DFT results

Q: What does DFT-r2SCAN give for BiTlF6 (Fm-3m) (+1.2% uniaxial strain along [001])?
A: The average volume per atom is 21.8 Å³/atom.

Task: estimate the HISS result for As1 P3 Sc8 Se4 (#166).
Answer: average volume per atom 19.6 Å³/atom